Computed values

- ordered Hf$_{0.5}$Zr$_{0.5}$O$_2$ [Pc], W–Si complex (W$_{\mathrm{Hf}}$–Si$_{\mathrm{Hf}}$), polar o-phase, alternating Hf and Zr (001) layers, charge state 0, total spin S = 1, near-C1 point symmetry: DFT-HSE06 net spin on all the Hf atoms 0.02 electrons, net spin on all the O atoms 0.41 electrons, net spin on all the Si atoms 0.00 electrons, net spin on all the W atoms 1.50 electrons, net spin on all the Zr atoms 0.07 electrons
- quartz (SiO$_2$) [P3$_2$21], Zr–Hf complex (Zr$_{\mathrm{Si}}$–Hf$_{\mathrm{Si}}$), spin-1/2 center with charge +1 and roughly C1 symmetry: DD-PBE0 on HSE06 geometries net spin on all the Hf atoms 0.00 electrons, net spin on all the O atoms 1.02 electrons, net spin on all the Si atoms 0.00 electrons, net spin on all the Zr atoms -0.02 electrons
- HfO2 [Pca21], Si on Hf's site next to Ti on Hf's site, charge -3, spin 3/2, about C1 symmetry: DFT-HSE06 (remark: a state with opposed spins is lower; the ground state is unsure; the electron may be partly the host's own) net spin on all the Hf atoms 0.12 electrons, net spin on all the O atoms 0.60 electrons, net spin on all the Si atoms 0.61 electrons, net spin on all the Ti atoms 1.68 electrons
- monoclinic ZrO$_2$ [P2$_1$/c], Y–Hf complex (Y$_{\mathrm{Zr}}$–Hf$_{\mathrm{Zr}}$), Q = +1, S = 1, ~C1: r2SCAN on HSE06 geometries net spin on all the Hf atoms 0.00 electrons, net spin on all the O atoms 2.08 electrons, net spin on all the Y atoms -0.01 electrons, net spin on all the Zr atoms -0.07 electrons
- bixbyite In$_2$O$_3$ [Ia$\bar{3}$], O–Hf complex (O$_{\mathrm{i}}$–Hf$_{\mathrm{In}}$), charge state 0, total spin 1/2, In site with CN = 6 (avg. In–O 2.19 Å), point group ≈ C1: DD-PBE0 on HSE06 geometries (remark: this charge is never the stable one) net spin on all the Hf atoms -0.02 electrons, net spin on all the In atoms -0.01 electrons, net spin on all the O atoms 1.03 electrons
- HfSiO4 [I41/amd], Si on Hf's site next to Si on Hf's site, charge -1, spin 1/2, about C1 symmetry: DD-PBE0 on HSE06 geometries (remark: this charge is never the stable one) net spin on all the Hf atoms 0.00 electrons, net spin on all the O atoms 0.37 electrons, net spin on all the Si atoms 0.63 electrons
- hexagonal La2O3 [P-3m1], Hf on La's site next to a vacancy of La, charge -3, spin 1/2, about C1 symmetry: DD-PBE0 on HSE06 geometries (remark: not fully relaxed; probably depends on the cell's size) net spin on all the Hf atoms 0.01 electrons, net spin on all the La atoms 0.51 electrons, net spin on all the O atoms 0.48 electrons